DFT results

LAK on r2SCAN geometries gives an O atom (bonded to 1 In, 1 Ga and 1 Zn; 3.76 Å from the defect) at interstitial H (charge -1; as H on metal; nearest metals In at 1.8 Å, In at 2.3 Å, Ga at 3.2 Å, Zn at 3.5 Å and Ga at 3.5 Å) in amorphous InGaZnO4 of low density (5.53 g/cm³) (remark: such values missed their lab check; a learned potential made the glass; usually not the lowest form at this charge) a ¹⁷O quadrupole coupling constant (C_Q) of 5.24 MHz.